DFT results

NiAgCu2 (R-3m); PBEsol; lowest optical phonon at the zone centre (negative if imaginary): 66.31 cm⁻¹
orthorhombic Al6 Co2 Ni1 Rh2 Ru1 (No. 25); r²SCAN; density of states within about 0.4 eV of the Fermi level: 0.322 states/eV per atom; shear modulus (Hill average): 119.8 GPa; Young's modulus (Hill average): 300.3 GPa; energy of mixing from RuCo2Ni3Al6 and RuCo2Rh3Al6 in the Pmm2 structure: 11.12 meV/atom; Poisson's ratio (Hill average): 0.253; longitudinal speed of sound in a polycrystal: 7.090 km/s
orthorhombic Cu2 O3 Sr1 (No. 65), K at the Sr position, 1 in every 9 substituted; r²SCAN; density of states within about 0.4 eV of the Fermi level: 0.290 states/eV per atom
Cs3BP2 (C2/c); RS-DDH; calculated widest gap near the Fermi level: 2.995 eV; calculated gap between filled and empty levels: 2.995 eV
monoclinic Al7 Cu2 La1 Y2 (No. 12), neutral La on the Cu site, 36-atom simulation cell; SG4; density of states within about 0.4 eV of the Fermi level: 0.441 states/eV per atom
rhombohedral Ca3 S8 Sc3 Zn1 (No. 166), neutral S self-interstitial, 60 atoms per supercell, pure elements as reference; r²SCAN; formation energy: 1.26 eV
orthorhombic F8 La1 Sr2(001) slab (No. 71), slab thickness = 12.1 Å; HSE06 (remark: doubtful: it includes the strain energy of another functional's geometry); surface energy: 0.62 J/m²
Ti6Ga2As (P-62m), (10-10) surface, 6.0 Å film; r²SCAN; density of states within about 0.2 eV of the Fermi level: 1.553 states/eV per atom
monoclinic In4 N3 P1 (No. 6), As at the N position (site 2 of 3), 1 in every 12 substituted; HISS; calculated gap between filled and empty levels: 0.053 eV
Ru1 Ta5 W4, film with its surfaces parallel to the (110) planes, approximately 9 Å thick, with Cu on the outermost Ru sites; HSEsol; density of states within about 0.2 eV of the Fermi level: 0.567 states/eV per atom
hexagonal Pt3 Ti2 Zr3 (No. 193), neutral Pt on the Zr site, 32-atom simulation cell; PBEsol; density of states within about 0.4 eV of the Fermi level: 1.003 states/eV per atom
triclinic Ag2 As5 Ge4 P1 (No. 1); SevenNet-0 (machine-learned potential); shear modulus (Hill average): 10.77 GPa; Young's modulus (Hill average): 30.06 GPa; highest zone-centre vibration of the computed cell: 319.2 cm⁻¹; energy of mixing from AgGe2P3 and AgGe2As3 in the Cc structure: -9.483 meV/atom; Poisson's ratio (Hill average): 0.395; longitudinal speed of sound in a polycrystal: 3.435 km/s
monoclinic Ga3 La1(001) slab (No. 12), slab thickness = 13.9 Å; LDA (remark: doubtful: it includes the strain energy of another functional's geometry); surface energy: 1.20 J/m²
HfTiSi (P4/nmm); r²SCAN; lattice constant a: 3.759 Å; lattice constant c: 7.263 Å; density: 8.234 g/cm³; mean distance to the nearest neighbour: 2.692 Å; shortest distance between two atoms: 2.658 Å
tetragonal Ca1 In7 Ir2(100) slab (No. 139), slab thickness = 4.6 Å; PBEsol; surface energy: 0.93 J/m²
orthorhombic Ba1 Bi2 Ca1 Zn1 (No. 36), Sn at the Bi position (8-fold site), 1 in every 12 substituted; LDA (remark: doubtful: it includes the strain energy of another functional's geometry); substitution energy: 0.61 eV
α-OsP4 (P21/c), (010) surface, 9.3 Å film; r2SCAN+SOC (remark: doubtful: it includes the strain energy of another functional's geometry); surface energy: 1.64 J/m²
rhombohedral Ge1 Rh1 Te3 (No. 148), freestanding sheet, 3-layer; LDA; ionization energy: 5.10 eV
infinite-layer CaCuO2, Nb at the Cu position, 1 in every 8 substituted; r²SCAN; density of states within about 0.4 eV of the Fermi level: 0.190 states/eV per atom
cubic Ga1 Ni2 Sc1 (No. 225); BEEF-vdW (remark: doubtful: it includes the strain energy of another functional's geometry); formation energy: -0.57 eV per atom
rhombohedral Al3 As7 Ga4 (No. 146), neutral As vacancy (next to 1 Al and 3 Ga), 42-atom simulation cell; r²SCAN; mean outward shift of the defect site's first shell of neighbours: -0.206 Å; largest shift of a host atom: 0.552 Å
Si5Ge4Sn (C2); GFN1-xTB (tight binding); shear modulus (Hill average): 38.97 GPa; Young's modulus (Hill average): 100.4 GPa; Poisson's ratio (Hill average): 0.288; Vickers hardness (empirical estimate): 5.885 GPa
zircon-type ScVO4 (I41/amd), Li substituting for Sc, 1 in 6; PBEsol (remark: doubtful: the moment doesn't fit the electron count, so bands are partly filled on this k-mesh); net spin moment of the cell: 0.922 μB; largest spin moment on one atom: 0.065 μB
tetragonal Ti1 W7 (No. 123), Hf at the Ti position, 1 in every 4 substituted; HISS; density of states within about 0.4 eV of the Fermi level: 0.332 states/eV per atom
monoclinic La2 O6 Sc1 Y1 (No. 6), Ba at the La position (site 2 of 2), 1 in every 8 substituted; MS1; net spin moment of the cell: 1 μB; largest spin moment on one atom: 0.161 μB
cubic Laves phase LaAl2 (Fd-3m), Ga substituting for Al, 1 in 16; PBEsol; substitution energy: -0.21 eV
trigonal As2 C2 Hf3 V1 (No. 156), neutral Hf vacancy (site 3 of 3), 32 atoms per supercell, pure elements as reference; HSE06 (remark: doubtful: it includes the strain energy of another functional's geometry); formation energy: 5.45 eV
TaWMo2N4 (C2), neutral C interstitial, 24-atom cell, from the pure elements; rev-vdW-DF2 (remark: doubtful: it includes the strain energy of another functional's geometry); formation energy: 3.65 eV
triclinic Al3 Ga2 In2 Sb7 (No. 1), neutral Ga on the In site (site 1 of 2), 28-atom simulation cell; evGW@r2SCAN; calculated widest gap near the Fermi level: 1.163 eV; calculated gap between filled and empty levels: 1.163 eV
rhombohedral C2 F1 Sc4(11-20) slab (No. 166), slab thickness = 8.2 Å; PBEsol; mean distance to the nearest neighbour: 2.172 Å; distance between the film's outermost nuclei: 6.738 Å; shortest distance between two atoms: 2.117 Å
rhombohedral As3 Bi4 (No. 166), Pb at the Bi position (3-fold site), 1 in every 16 substituted; r²SCAN; lattice constant a: 4.167 Å; lattice constant c: 39.22 Å; mean distance from the doped site to its 3 nearest neighbours: 2.903 Å; change in volume per atom: 0.421 %
chalcopyrite CuGaSe2, Ru at the Cu position, 1 in every 10 substituted; optB88-vdW; net spin moment of the cell: 2.928 μB; largest spin moment on one atom: 1.773 μB